Computed values

α-Al₂O₃, Sb_Al, neutral defects at 1e20 cm⁻³ | PBEsol (partly with r²SCAN force constants) + T-matrix and Boltzmann transport (remark: the same calculation in r2SCAN missed its lab check) | mean defect scattering rate of 2 THz phonons 2.7 ns⁻¹ | mean defect scattering rate of 3 THz phonons 47 ns⁻¹ | mean defect scattering rate of 4 THz phonons 420 ns⁻¹ | mean defect scattering rate of 6 THz phonons 120 ns⁻¹ | mean defect scattering rate of 8 THz phonons 140 ns⁻¹ | mean defect scattering rate of 12 THz phonons 190 ns⁻¹
hydroxylated bixbyite In₂O₃(111) [3.4 bridging OH nm⁻², 2.3 OH nm⁻² → F], reaction OH(surface) + 1/2 F2(g) → F(surface) + 1/2 O2(g) + 1/2 H2(g), in-plane supercell area: 1.78 nm2 | rev-vdW-DF2//r²SCAN+rVV10 (remark: not checked against measurements) | coverage-averaged reaction energy, 0 → this coverage -0.62 eV
4H-CSi, Oᵢ, at the chemical-potential limit giving the lowest formation energy, Δμ(O) = -4.24 eV (elemental reference) | r²SCAN with HSE06 band edges (remark: a lower state may be missing; not checked against measurements) | formation energy (charge 0, Fermi level at VBM) 5.45 eV | formation energy (charge -1, Fermi level at VBM) 8.90 eV | formation energy (charge -2, Fermi level at VBM) 10.40 eV | formation energy (E_F = E_g/2) 5.45 eV
a-In–Ga–Zn–O with cation ratio In:Ga:Zn = 1:1:2, O vacancy (charge +1; the missing O was bonded to 1 In and 3 Zn; nearest metals Zn at 1.9 Å, In at 1.9 Å, Zn at 2.3 Å, Zn at 2.5 Å and Zn at 3.5 Å) | r2SCAN (remark: not checked against measurements; a learned potential made the glass; this form is never the stable one in HSE06) | rms EPR linewidth ΔB_rms (whole pattern, In, Ga and H hyperfine structure) 337.7 mT | rms width of the whole ESR spectrum from In, Ga and H hyperfine coupling with the dominant nucleus omitted 5.4 mT | spin delocalization (participation ratio, fraction of the ~160-atom cell) 0.050
a Ga dangling bond (backed by two As and one O) near the interface of Al2O3 on Ga-terminated GaAs(001), 0.5 Å into the GaAs from interface 2, the lower cation-terminated (001) face of GaAs against Al2O3, total charge +1, reaction: Ga-H + H in a bond of the channel → bare Ga + H2 | r2SCAN (remark: one path at one site in one model; the bonds that change differ from those named; the reactants have a lower arrangement; not checked against measurements) | E_a,fwd 0.70 eV | energy of reaction (final minus initial state) -0.40 eV
the gas-phase reaction [In(vinyl)3]2 → 2 In(vinyl)3 | CCSD(T)//PBE0-D3(BJ) (remark: not checked against measurements) | enthalpy of dissociation at 298 K 82.9 kJ mol⁻¹
t-phase Hf₀.₅Zr₀.₅O₂ (space group P42/nmc) with 12.5 cation% Ce, lattice-matched to the polar phase's (001) plane under -2% biaxial strain, own minimum-energy orientation, cation disorder from a single Hf₁₄Zr₁₄Ce₄O₆₄ SQS | PBEsol (remark: not checked against measurements) | smallest of the three pseudocubic lattice parameters 4.985 Å | second-longest pseudocubic lattice parameter 5.171 Å | longest pseudocubic lattice parameter 5.217 Å
BaIrIn4 (space group Pmma), r2SCAN structure, axes b < c < a | r²SCAN with spin–orbit coupling + Boltzmann transport with a constant mean free path (remark: not checked against measurements) | transverse ordinary magnetoresistance Δρ/ρ_0 (three-axis mean, B × mean free path = 100 T·nm) 2.6 % | transverse ordinary magnetoresistance Δρ/ρ_0 (three-axis mean, B × mean free path = 1000 T·nm) 77 % | orbital Δρ_∥/ρ_0 averaged over three axes at Bℓ = 100 T·nm 0.41 % | orbital Δρ_∥/ρ_0 averaged over three axes at Bℓ = 1000 T·nm 9.0 %